Calculated properties

r²SCAN run on non-crystalline In-Zn oxide of metal composition In:Zn = 5:1, In atom (bonded to 6 O; 3.66 Å from the defect) at interstitial H (charge +1; as a hydroxyl; nearest metals Zn at 2.4 Å, In at 2.6 Å, In at 2.7 Å, In at 3.0 Å and In at 3.1 Å) (remark: not checked against measurements; a learned potential made the glass; without the cell's charged background, about 0.2 eV higher per unit of positive charge; with the core hole its sign may differ) finished: initial-state In 1s binding-energy shift (relative to its element's mean in the defect-free film) = 0.40 eV, initial-state In 1s binding-energy shift (relative to the same atom without the defect) = 0.11 eV
r²SCAN run on amorphous In-Ga-Zn-O (In:Ga:Zn = 10:1:1), In atom (bonded to 5 O; to 6 O without the defect; 2.24 Å from the defect) at an O vacancy with one H 2.7 Å away (charge -1; as H on metal; the missing O was bonded to 3 In; the metals nearest to the vacant site are Ga at 1.6 Å, In at 2.1 Å, In at 2.1 Å, In at 2.2 Å and In at 3.9 Å) (remark: not checked against measurements; a learned potential made the glass; it may ionize in a larger cell; metals trap two of the electrons, and in HSE06 such forms are almost never as stable as charge +1; without the cell's charged background, about 0.2 eV higher per unit of positive charge; with the core hole its sign may differ) finished: initial-state In 1s binding-energy shift (relative to its element's mean in the defect-free film) = 0.12 eV, initial-state In 1s binding-energy shift (relative to the same atom without the defect) = 0.36 eV